DFT results

## NiAs-type MnSe (P63/mmc)
r2SCAN results
remark: without LO-TO splitting
maximum zone-center phonon frequency (no LO-TO splitting): 217 cm⁻¹

## NaSb (P4/mmm, No. 123)
SCAN results
remark: doubtful
density of states N(E) averaged over approximately E<sub>F</sub> ± 0.2 eV: 0.292 states/eV per atom